[MS2] 4H-carborundum(101̄0) (space group P6₃mc, #186), 5.3 Å film, hydrogen-capped: ionization potential (IP) = 5.4 eV
[GGA-PBE] Ga₅InP₅As (space group P3m1, #156), Ti_Ga (site 4 of 5), 20% Ti (remark: doubtful): cell spin magnetic moment = 1 μ_B, largest local magnetic moment (spin contribution) = 0.679 μ_B